Computed values

TaNbW2S8 in Cmmm was studied in PBE, where its average DOS within approximately ±0.4 eV of the Fermi level equals 0.437 states/eV per atom.
spinel Mg<sub>2</sub>VO<sub>4</sub> (NM calculation) was studied in LAK (remark: doubtful: the average over energy may be far from the value at the Fermi level itself, and can even change the other way), where its average DOS within approximately ±0.4 eV of the Fermi level equals 0.737 states/eV per atom.
Within optB88-vdW, CsW3Cl9 in P-3 (+0.8% biaxial strain in the (0001) plane) (remark: doubtful: the average over energy may be far from the value at the Fermi level itself, and can even change the other way) is found to have an average DOS within approximately ±0.4 eV of the Fermi level of 0.394 states/eV per atom.
Within r2SCAN+rVV10, InB<sub>5</sub>N<sub>5</sub>Sb in P3m1 is found to have an average DOS within approximately ±0.4 eV of the Fermi level of 0.181 states/eV per atom.
EuCo<sub>2</sub>Al<sub>9</sub> in P6/mmm (P = 15 GPa) was studied in SCAN (remark: doubtful), where its average DOS within approximately ±0.4 eV of the Fermi level equals 0.431 states/eV per atom and its spin polarization P close to the Fermi level equals 62.92 %.
Within revPBE, NbW3O8 in P2/m is found to have an average DOS within approximately ±0.4 eV of the Fermi level of 0.367 states/eV per atom.
ordered TiNbSi<sub>1.25</sub>Ge<sub>0.75</sub> in Pm (under uniaxial strain of +0.75% in the [100] direction) was studied in revTPSS, where its average DOS within approximately ±0.4 eV of the Fermi level equals 0.534 states/eV per atom.
InAs in Immm was studied in r2SCAN, where its average DOS within approximately ±0.4 eV of the Fermi level equals 0.481 states/eV per atom, its Voigt–Reuss–Hill shear modulus equals 32.46 GPa, its VRH Young's modulus equals 84.51 GPa, its Hill-averaged Poisson ratio equals 0.302, its polycrystalline longitudinal sound velocity equals 4.083 km/s and its transverse sound velocity v<sub>t</sub> of the polycrystalline aggregate equals 2.175 km/s. Experimentally, InAs (F-43m) has a Young's modulus of 74 GPa, a Poisson's ratio of 0.28 (polycrystal), a longitudinal speed of sound of 4.28 km/s and a transverse speed of sound of 2.35 km/s. Experimentally, InAs (zincblende, F-43m) has a shear modulus of 31.4 GPa (isotropic polycrystal average).
CrTiCN in Pmmm (strained +4.5% in shear between [010] and [001]) was studied in r2SCAN, where its average DOS within approximately ±0.4 eV of the Fermi level equals 0.073 states/eV per atom and its largest local magnetic moment (spin contribution) equals 2.531 μB.
MoRuSiGe in Pmm2 was studied in PBEsol, where its average DOS within approximately ±0.4 eV of the Fermi level equals 0.687 states/eV per atom.
Within r2SCAN, skutterudite LaRu<sub>4</sub>P<sub>12</sub> (under uniaxial strain of +1% in the [001] direction, other dimensions fixed) is found to have an average DOS within approximately ±0.4 eV of the Fermi level of 0.216 states/eV per atom, an E<sub>strain</sub> of 1.506 meV per atom and a tension-positive uniaxial stress of 3.062 GPa.
Within PBE, V4Ni4SnSi3 in P-43m (-2.4% uniaxial strain along [111], other dimensions held) (remark: doubtful) is found to have an average DOS within approximately ±0.4 eV of the Fermi level of 0.918 states/eV per atom and a spin polarization P close to the Fermi level of 71.41 %.